Computed values

Ca8Mg2Pt in C2/m was studied in r²SCAN, where its 46 component of the elastic stiffness tensor in Voigt notation equals 4.4 GPa.
Within r²SCAN, HfMgZr2 in P4/mmm, no. 123 is found to have a n(Hf 5d) per atom summed over filled states of 3.0, a Hf 5d-band center vs. EF (occupied states) of -1.55 eV, a n(Zr 4d) per atom summed over filled states of 3.3 and a Zr 4d-band center vs. EF (occupied states) of -1.33 eV.
B2EuIr2 in Fddd, no. 70 was studied in r²SCAN, where its n(B 2p) per atom summed over filled states equals 2.4 and its B 2p-band center vs. EF (occupied states) equals -4.37 eV.
Within r²SCAN, Ge4La2Pd3Zn in P-4m2, no. 115 is found to have a free-carrier plasma frequency of 4.56 eV, a √⟨v_F²⟩ of 6.50 ×10⁵ m/s, a λ × ρ0 of 16.1 ×10⁻¹⁶ Ω m², a lowest plasma frequency ωp of 3.21 eV, an ωp,max of 5.10 eV and a resistivity × MFP along the best axis of 13.1 ×10⁻¹⁶ Ω m².
Within r²SCAN, Ba3IrSr6 in Cmcm, no. 63 is found to have an average partial charge on barium by Bader partitioning of 0.49 e, an average partial charge on strontium by Bader partitioning of 0.24 e and an average partial charge on iridium by Bader partitioning of -2.93 e.
La4Ni3Sn8 in Pmm2, no. 25 was studied in r²SCAN, where its n(La 5d) per atom summed over filled states equals 2.2, its La 5d-band center vs. EF (occupied states) equals -2.16 eV, its n(La 4f) per atom summed over filled states equals 0.2, its La 4f-band center vs. EF (occupied states) equals -1.43 eV, its n(Ni 3d) per atom summed over filled states equals 8.9 and its Ni 3d-band center vs. EF (occupied states) equals -1.90 eV.
Within r2SCAN+rVV10, C9H17NO6 in P21 is found to have a mean atoms-in-molecules (AIM) basin volume for C of 7.1 Å^3, a mean atoms-in-molecules (AIM) basin volume for H of 5.0 Å^3, a mean atoms-in-molecules (AIM) basin volume for O of 15.6 Å^3 and a mean atoms-in-molecules (AIM) basin volume for N of 10.3 Å^3.
Within HSE06, MnSO4 in C2/c is found to have a max abs(m) in Mn atomic spheres of 4.24 μ_B. Experimentally, MnSO4 (orthorhombic, Cmcm) has an ordered moment of 4.8 μB (for Mn, 4.2 K).